DFT results

When Bi2FeTiO6 (bismuth iron titanium oxide) (space group Pm) is calculated with r2SCAN+U, the electron occupation of the 6s subshell per bismuth atom is 1.7, the Bi 6s-band center vs. VBM (occupied states) is -9.79 eV, the electron occupation of the 6p subshell per bismuth atom is 1.4, the Bi 6p-band center vs. VBM (occupied states) is -5.02 eV, the electron occupation of the 3d subshell per iron atom is 6.2 and the Fe 3d-band center vs. VBM (occupied states) is -3.27 eV.
When Y6PtZn5 (space group Cmmm) is calculated with DFT (r2SCAN), the Y 4d PDOS at EF (states/eV/Y atom) is 0.97, the Pt 5d PDOS at EF (states/eV/Pt atom) is 0.12 and the Zn 3d PDOS at EF (states/eV/Zn atom) is 0.015.
When CaZnNiF6 (calcium zinc nickel fluoride) (space group P42nm) is calculated with hybrid DFT (HSE06), the calculated energy band gap is 6.46 eV.
We ran DFT (r2SCAN) on AgAu4Sn intermetallic (space group C2/m) and found that its mean Ag Bader volume is 15.8 Å3, its mean Au Bader volume is 19.4 Å3 and its mean Sn Bader volume is 17.4 Å3.
When La2Au7Al12 intermetallic (space group P-3) is calculated with DFT (r2SCAN), the average volume per atom is 18.8 A^3/atom.
We ran DFT (r2SCAN) on Ti4Ta2Mo (space group P-1) and found that its wavelength of the dip in R(λ) is 430 nm and its reflectance at the dip is 48 %.
When Ta6C5 (tantalum carbide) (space group C2/m) is calculated with DFT (r2SCAN), the ε″ (interband, 0.5 eV) is 67, the ε″ (interband, 0.75 eV) is 47, the ε″ (interband, 1 eV) is 35, the ε″ (interband, 1.25 eV) is 36, the ε″ (interband, 1.5 eV) is 37 and the ε″ (interband, 2 eV) is 28.
When Ba8PdAu2 intermetallic (space group C2/m) is calculated with DFT (r2SCAN), the bulk modulus is 15 GPa.
We ran DFT (r2SCAN) on Cu3Zn (space group P63/mmc) and found that its ε″ (interband, 3 eV) is 5.9 and its ε″ (interband, 5 eV) is 6.5.
When Mg2Pd8As (magnesium palladium arsenide) (space group P4/mmm) is calculated with DFT (r2SCAN), the E_form is -0.50 eV/atom.
When ScIrGa2 intermetallic (space group Cmcm) is calculated with DFT (r2SCAN), the L* (CIELAB colour) is 77, the a* (CIELAB colour) is 6, the b* is 5 and the chroma (C*ab) is 8.
We ran DFT (r2SCAN) on Y2RuSnC (space group P4/mmm) and found that its hyperbolic spectral bandwidth Δ(ħω) is 0.00 eV and its mean imaginary dielectric constant ε₂ due to interband transitions at wavelengths of 800 to 2500 nm is 25.
We ran r2SCAN+U+rVV10 on Mn7Sb10O18Br8 (space group P-1) and found that its mean Bader charge on manganese atoms is 1.49 e, its mean Bader charge on antimony atoms is 1.92 e, its mean Bader charge on oxygen atoms is -1.33 e and its mean Bader charge on bromine atoms is -0.71 e.
When Ru3Zn intermetallic (space group P-6m2) is calculated with DFT (r2SCAN), the worst-axis ρ0λ is 22.4 ×10⁻¹⁶ Ω m².
When ordered In0.5Ga4.5Sn (space group P4/mmm) is calculated with DFT (r2SCAN), the mean In Bader volume is 20.5 Å3, the mean Ga Bader volume is 19.4 Å3 and the mean Sn Bader volume is 25.8 Å3.
When βII-lithium manganese silicate is calculated with r2SCAN+U, the bulk modulus is 95 GPa.
We ran r2SCAN+rVV10 on C16H28N2O4 (space group P-1) and found that its pressure coefficient of the band gap dE_g/dP is -19.8 meV/GPa, its calculated volume deformation potential of the band gap aV is 0.24 eV, its calculated hydrostatic deformation potential of the lowest direct gap (dE/d ln V) is 0.09 eV and its bulk modulus B is 12.0 GPa.
When BiAlRhO6 (bismuth aluminum rhodium oxide) (space group P-31c) is calculated with DFT (r2SCAN), the mean Rh spin moment together with the spin it induces in its surroundings is 1 μB.
We ran DFT (r2SCAN) on CrMnRhSi (chromium manganese rhodium silicide) (space group F-43m) and found that its ε″ (interband, 0.5 eV) is 16, its ε″ (interband, 0.75 eV) is 21, its ε″ (interband, 1 eV) is 19, its ε″ (interband, 1.25 eV) is 19, its ε″ (interband, 1.5 eV) is 22 and its ε″ (interband, 2 eV) is 16.
When RbCr(SO4)2 (space group P-3) is calculated with r2SCAN+U, the mean Rb Bader volume is 26.3 Å3, the mean Cr Bader volume is 7.7 Å3, the mean S Bader volume is 3.5 Å3 and the mean O Bader volume is 15.2 Å3.
When ordered Mg0.25Zn0.75O (space group Pmn21) is calculated with r2SCAN shifted to the HSE06 gap, the static refractive index n(0) is 1.84, the electronic contribution to the dielectric constant is 3.40, the n at 589 nm is 1.90, the birefringence in the long-wavelength limit is 0.010, the birefringence at a wavelength of 589 nm is 0.011 and the Abbe value is 19.
When Rb2Li2NpTe4 (rubidium lithium neptunium telluride) (space group C2/m) is calculated with r2SCAN+rVV10, the electric field gradient Vzz at Rb is -1.38 ×10²¹ V/m², the rubidium electric field gradient (EFG) asymmetry parameter is 0.02, the abs(CQ) for Rb is 4.46 MHz, the highest-frequency Rb NQR line is 2.23 MHz, the electric field gradient Vzz at Li is -0.027 ×10²¹ V/m² and the lithium electric field gradient (EFG) asymmetry parameter is 0.26.
When NbVNi3 intermetallic (space group Cmcm) is calculated with DFT (r2SCAN), the average volume per atom is 12.5 A^3/atom.
We ran DFT (r2SCAN) on ZrCu7Ga5 (space group Imm2) and found that its ε″ (interband, 0.5 eV) is 99, its ε″ (interband, 0.75 eV) is 69, its ε″ (interband, 1 eV) is 40, its ε″ (interband, 1.25 eV) is 30, its ε″ (interband, 1.5 eV) is 23 and its ε″ (interband, 2 eV) is 21.